r2SCAN meta-GGA run on CaRuRhC₂(100) (I-4m2, tetragonal), 11.1 Å slab finished: E_surf = 1.44 J m⁻²
HSE06 hybrid DFT run on Ag₂Al(001) (C2/c, monoclinic), 9.2 Å slab (remark: doubtful: it includes the strain energy of another functional's geometry) finished: E_surf = 0.82 J m⁻²
r2SCAN meta-GGA run on TiRuRhZn(110) (P4mm, tetragonal), 4.3 Å slab finished: E_surf = 2.20 J m⁻²
DFT (PBEsol) run on Zn₂SnSiAs₄(100) (I-42m, tetragonal), 8.5 Å slab finished: E_surf = 0.83 J m⁻²
WC run on MgAu₈Al₂(110) (C2/m, monoclinic), 7.7 Å slab (remark: doubtful: it includes the strain energy of another functional's geometry) finished: E_surf = 1.53 J m⁻²
PET-MAD-S 1.6 (machine-learned potential) run on SrGeN₂(001) (P2₁/c, monoclinic), 10.5 Å slab finished: E_surf = 1.30 J m⁻²
rVV10 run on U₂Ir₂Sn(100) (P4/mbm, tetragonal), 11.4 Å slab finished: E_surf = 1.82 J m⁻²
optPBE-vdW run on FeAs₄(001) (C2/m, monoclinic), 4.6 Å slab finished: E_surf = 0.97 J m⁻²